gas-phase dissociative electron attachment e⁻ + Mo(NtBu)(NMe2)2 → Mo(NtBu)(NMe2) + NMe2⁻ by r2SCAN-D4//ωB97X-D3(BJ) (remark: not checked against measurements; a ground state's spin is unsure) => 0 K thermochemical limit for the reaction 2.45 eV
gas-phase dissociative ionization e⁻ + AlMe2(nPr) → AlMe2⁺ + nPr + 2 e⁻ by B2GP-PLYP-D3(BJ)//ωB97X-D3(BJ) (remark: not checked against measurements) => 0 K thermochemical limit for the reaction 9.35 eV
gas-phase electron-impact ion-pair formation FNO$_{2}$ + e⁻ → FNO⁺ (weakly bound complex) + O⁻ + e⁻ by PBE0-D3(BJ)//ωB97X-D3(BJ) (remark: not checked against measurements) => 0 K thermochemical limit for the reaction 13.80 eV
gas-phase dissociative electron attachment e⁻ + GaMe3(CO) → GaMe3⁻ + CO by ωB97M-V//ωB97X-D3(BJ) (remark: not checked against measurements) => 0 K thermochemical limit for the reaction 0.35 eV
F-loss channel forming (CF$_{3}$)$_{2}$CFC(O)CF$_{2}$⁻ in DEA to gaseous C$_{5}$F$_{10}$O, parent molecule: perfluoro(3-methyl-2-butanone) by r2SCAN-D4//ωB97X-D3(BJ) (remark: not checked against measurements) => 0 K thermochemical limit for the reaction 2.11 eV
gas-phase EI fragmentation pathway RuHF$_{3}$ + e⁻ → RuHF$_{2}$ + F⁺ + 2e⁻ by B2GP-PLYP-D3(BJ)//ωB97X-D3(BJ) (remark: not checked against measurements; a ground state's spin is unsure) => 0 K thermochemical limit for the reaction 20.49 eV
the gas-phase dissociative ionization e⁻ + MoOCl(OMe) → MoO(OMe) + Cl⁺ + 2 e⁻ by PBE0-D3(BJ)//ωB97X-D3(BJ) (remark: not checked against measurements) => 0 K thermochemical limit for the reaction 17.26 eV
electron-impact ion-pair formation from gas-phase CoS$_{2}$ giving CoS⁺ and S⁻ by CCSD(T)//ωB97X-D3(BJ) (remark: not checked against measurements; a ground state's spin is unsure) => 0 K thermochemical limit for the reaction 8.81 eV
gas-phase ion-pair formation e⁻ + InH3(NMe3) → InH2(NMe3)⁺ + H⁻ + e⁻ by B2GP-PLYP-D3(BJ)//ωB97X-D3(BJ) (remark: not checked against measurements) => 0 K thermochemical limit for the reaction 7.95 eV
the gas-phase dissociative ionization e⁻ + GeBr → Ge + Br⁺ + 2 e⁻ by ωB97M-V//ωB97X-D3(BJ) (remark: not checked against measurements; an atom's spin-orbit lowering may be too small) => 0 K thermochemical limit for the reaction 15.14 eV
gas-phase dissociative ionization e⁻ + ZrF(NMe2) → ZrF + NMe2⁺ + 2 e⁻ by CCSD(T)//ωB97X-D3(BJ) (remark: not checked against measurements; a ground state's spin is unsure; the ion is taken intact, though it has a lower isomer) => 0 K thermochemical limit for the reaction 12.68 eV
gas-phase dissociative electron attachment e⁻ + SbH2(NMe2) → SbH(NMe2) + H⁻ by PBE0-D3(BJ)//ωB97X-D3(BJ) (remark: not checked against measurements) => 0 K thermochemical limit for the reaction 1.95 eV